{"compound": "D019 Fe3Ga", "system": "Pt incorporated on the Fe sublattice, 16.7% Pt", "method": "r²SCAN", "density of states within about 0.4 eV of the Fermi energy [states/eV per atom]": 0.559, "near-EF spin polarization [%]": -40.25, "net spin magnetic moment per cell [μB]": 13.21, "maximum spin magnetic moment on a single atom [μB]": 2.818}
{"compound": "CaO4Ti2", "space_group": "No. 63", "system": "Ba incorporated on the Ca sublattice, 25% Ba", "method": "MGGAC", "density of states within about 0.4 eV of the Fermi energy [states/eV per atom]": 0.394}
{"compound": "Cr3Si-type Nb3Si", "system": "Bi incorporated on the Si sublattice, 12.5% Bi", "method": "DFT-LDA", "density of states within about 0.4 eV of the Fermi energy [states/eV per atom]": 1.057}
{"compound": "BiNi", "space_group": "No. 63", "system": "Mn incorporated on the Ni sublattice, 1 in 12", "method": "r²SCAN", "density of states within about 0.4 eV of the Fermi energy [states/eV per atom]": 0.611, "near-EF spin polarization [%]": -6.21, "net spin magnetic moment per cell [μB]": 4.476, "maximum spin magnetic moment on a single atom [μB]": 3.948}